First-principles data

With r2SCAN, we obtain for vacancy-mediated indium diffusion in hexagonal V2AlC (space group P6_3/mmc) (substituting for Al, as a complex with a vacant Al site) (remark: not checked against measurements; activation energies built on it missed their lab check) a migration barrier within the (001) plane of 0.83 eV and a highest transition-state energy among the impurity hops, referenced to the ground-state impurity–vacancy complex of 0.64 eV.
Calculations on H-containing B_Si complex near the SiO2/Si(001) interface (model no. 3) (7.7 Å from interface 1 on the Si side) with HSE06 (remark: one site in one model) yield a M_tot (spin) for charge state 0 of 0.00 μB.